Calculated properties

We ran HSE06 on BaEr$_2$NiO$_5$ in Immm, no. 71 (remark: doubtful) and found that its calculated band gap is 2.57 eV.
When As$_3$N$_5$ in C2/c, no. 15 (constrained to the P$_3$N$_5$ lattice) is calculated with PBEsol, the calculated band gap is 2.27 eV.
When ZnSc2Zr in P4/mmm is calculated with r2SCAN, the calculated band gap is 0.00 eV.
We ran HSE06+D3(BJ) on Ga$_2$P$_2$Se$_3$Te$_3$ in P2/m, no. 10 and found that its calculated band gap is 0.00 eV.
When C$_{10}$H$_{12}$N$_2$O$_8$S$_2$ in P$\bar{1}$, no. 2 (at 1 GPa) is calculated with r2SCANh, the calculated band gap is 4.86 eV.
We ran HSE06 on TiPt$_2$Al$_5$ in I4/mmm, no. 139 (-2.4% [100] uniaxial strain) and found that its calculated band gap is 0.00 eV.
We ran HSE06 on Ti$_3$Al in P6$_3$/mmc, no. 194 (shear strain of +5.4% between the [1$\bar{1}$00] and [0001] directions) and found that its calculated band gap is 0.00 eV. Experiment gives unstrained Ti3Al (P63/mmc) a band gap of 0 eV (metallic, no gap).
We ran r2SCAN+rVV10 on Sn$_4$H$_8$N$_2$S$_2$ in C2/c, no. 15 and found that its calculated band gap is 1.77 eV.
When NbSn$_2$ in P6$_4$22, no. 181 is calculated with r2SCAN, the calculated band gap is 0.00 eV. In the lab, NbSn2 (Fddd) shows a band gap of 0 eV (a metal, no gap).
We ran r2SCAN-L on LuPd3Au in P1 and found that its calculated band gap is 0.00 eV.
When Mn$_2$RhSe$_4$ in C2/m, no. 12 (magnetic moments in a 120° spiral) is calculated with vdW-DF-cx, the calculated band gap is 0.00 eV.
We ran r2SCAN on SnHg$_3$STe$_3$ in P3m1, no. 156 (constrained to the SnCd$_3$STe$_3$ lattice) and found that its calculated band gap is 0.00 eV.
When tetragonal SrWO$_4$ ((110)-plane biaxial strain: -1.2%) is calculated with PBEsol, the calculated band gap is 4.33 eV.
When BeZn$_5$S$_4$Te$_2$ in P3m1, no. 156 is calculated with HSE06, the calculated band gap is 1.29 eV.
We ran mBJ on Hg3ZnSe4 in Amm2 and found that its calculated band gap is 0.49 eV.
When NbWCo$_3$ in Cc, no. 9 is calculated with HISS, the calculated band gap is 0.00 eV.
When alpha-MnMoO4-type CrVO$_4$ (at 4.5 GPa) is calculated with PBE0, the calculated band gap is 3.93 eV. Experiment gives CrVO4 (phase II) at ambient pressure a band gap of 2.6 eV.
We ran PBEsol+DMFT on VMo$_2$C$_2$ in R$\bar{3}$m, no. 166 and found that its calculated band gap is 0.00 eV.
We ran B1WC on Cd$_2$Zn$_2$Se$_3$Te in C2, no. 5 and found that its calculated band gap is 1.58 eV.
We ran LDA (VWN) on ZnPbSSe in R3m, no. 160 and found that its calculated band gap is 0.00 eV.
We ran r2SCAN+SOC on Pt$_2$ZnIn$_2$ in P$\bar{3}$m1, no. 164 (at 8 GPa) and found that its calculated band gap is 0.00 eV.
We ran LDA on MgAu$_2$SiS$_4$ in I$\bar{4}$2m, no. 121 and found that its calculated band gap is 0.43 eV.
We ran HSE06+D3(BJ) on SiSSe in P2 (on the lattice of GeSSe) and found that its calculated band gap is 1.54 eV.
When ψ-Au$_3$In$_2$ (under biaxial strain of +1.6% in the (10$\bar{1}$0) plane, other dimensions fixed) is calculated with HSE06, the calculated band gap is 0.00 eV.